First-principles data

formula, symmetry, case, theory, remark, result
Ru45Mo30N25 in amorphous form, -, "melt-quench model, fixed atomic positions", r2SCAN + Kubo-Greenwood on PBEsol geometries, this method missed its lab check on glasses; a learned potential made the glass, residual resistivity 148 μΩ cm
Cu, #225, "tungsten atoms randomly occupying copper lattice sites, c = 2.9/100 per lattice site, no phonons, direction-averaged", r2SCAN + Kubo-Greenwood on PBEsol geometries, "over 15% unsure, as the sampled cells differ", residual resistivity 41.0 μΩ cm; residual resistivity per defect concentration 14 μΩ cm per % of sites
Ta, #229, "rhodium atoms randomly occupying tantalum lattice sites, c = 12.0/100 per lattice site, no phonons, direction-averaged", LDA + Kubo-Greenwood on PBEsol geometries, -, residual resistivity 31.9 μΩ cm; residual resistivity per defect concentration 2.7 μΩ cm per % of sites
Ru, #194, "rhodium atoms randomly occupying ruthenium lattice sites, c = 6.2/100 per lattice site, no phonons, direction-averaged", PBEsol + Kubo-Greenwood, -, residual resistivity 2.6 μΩ cm; residual resistivity per defect concentration 0.42 μΩ cm per % of sites
W, #229, "copper atoms randomly occupying tungsten lattice sites, c = 3.0/100 per lattice site, no phonons, direction-averaged", PBEsol + Kubo-Greenwood, "spin-orbit coupling, which is left out, would probably raise it", residual resistivity 22.9 μΩ cm; residual resistivity per defect concentration 7.6 μΩ cm per % of sites
NiSi, Pnma, "randomly placed Pd atoms on Ni sites, 12.0 per 100 lattice sites, or 24% of the Ni sites, atoms at rest, averaged over directions", LDA + Kubo-Greenwood on PBEsol geometries, the extrapolation to zero broadening is over 20% unsure, residual resistivity 10.4 μΩ cm; residual resistivity per defect concentration 0.87 μΩ cm per % of sites
Ir, #225, "fluorine atoms randomly occupying iridium lattice sites, c = 2.9/100 per lattice site, no phonons, direction-averaged", LDA + Kubo-Greenwood on PBEsol geometries, many defects may have changed form on relaxing; not fully relaxed, residual resistivity 14.3 μΩ cm; residual resistivity per defect concentration 5.0 μΩ cm per % of sites
CoSi2, #225, "aluminum atoms randomly occupying silicon lattice sites, c = 2.9/100 per lattice site, or 4% relative to Si sites only, static ions, directional average", PBEsol + Kubo-Greenwood, the extrapolation to zero broadening is over 20% unsure, residual resistivity 3.8 μΩ cm; residual resistivity per defect concentration 1.3 μΩ cm per % of sites
Ru48Ta12C40 in amorphous form, -, "melt-quench model, fixed atomic positions", PBEsol + Kubo-Greenwood, the same calculation in r2SCAN missed its lab check on glasses; some light atoms bonded to each other; a learned potential made the glass, residual resistivity 186 μΩ cm
Si2Ti, #70, "silver atoms randomly occupying titanium lattice sites, c = 6.2/100 per lattice site, or 19% relative to Ti sites only, static ions, directional average", LDA + Kubo-Greenwood on PBEsol geometries, -, residual resistivity 180 μΩ cm; residual resistivity per defect concentration 29 μΩ cm per % of sites
Al3V, #139, "antisite mixing between the sublattices, D0_22 structure, long-range order parameter S = 0.00 (S = 1 fully ordered, S = 0 random), ferromagnetic initial moments, static lattice, direction-averaged, two-current model", r2SCAN + Kubo-Greenwood on PBEsol geometries, "not checked against measurements; spin mixing could raise it; some moments ended antiparallel, which may not be the lowest order; a cell changed shape, which a film might not allow; this functional tends to overestimate metals' moments", residual resistivity 144 μΩ cm
Ru48Si12O40 in amorphous form, -, "melt-quench model, fixed atomic positions", PBEsol + Kubo-Greenwood, "the same calculation in r2SCAN missed its lab check on glasses; the true value may be far higher, owing to localization; its elements have begun to separate, so it may depend on the cell's size; not fully relaxed; a learned potential made the glass", residual resistivity 321 μΩ cm